Computed values

hybrid DFT (HSE06) predicts that the C_N-O_N associate in sinoite (disilicon dinitride oxide) (remark: C_N–O_N(0) is lower with its parts further apart) has a binding energy (positive if they attract) (C_N(-1) + O_N(+1) → C_N–O_N(0)) of 0.95 eV. DFT (r2SCAN) gives the Mg_Al-N_O associate in rhombohedral lanthanum aluminate (R-3c) a binding energy (positive if they attract) (Mg_Al(-1) + N_O(+4) → Mg_Al–N_O(+3)) of 1.05 eV, a binding energy (positive if they attract) (Mg_Al(-1) + N_O(+3) → Mg_Al–N_O(+2)) of 0.62 eV, a binding energy (positive if they attract) (Mg_Al(-1) + N_O(0) → Mg_Al–N_O(-1)) of -0.20 eV and a binding energy (positive if they attract) (Mg_Al(-1) + N_O(-1) → Mg_Al–N_O(-2)) of -0.46 eV. hybrid DFT (HSE06) predicts that the V_O-V_O associate in theta-alumina has a binding energy (positive if they attract) (v_O(0) + v_O(+2) → v_O–v_O(+2)) of 0.31 eV, a binding energy (positive if they attract) (v_O(0) + v_O(0) → v_O–v_O(0)) of 0.09 eV and a binding energy (positive if they attract) (v_O(-1) + v_O(0) → v_O–v_O(-1)) of 0.23 eV. hybrid DFT (HSE06) predicts that the Hf_Ga-V_O associate in monoclinic gallium oxide has a binding energy (positive if they attract) (Hf_Ga(+1) + v_O(0) → Hf_Ga–v_O(+1)) of -0.56 eV.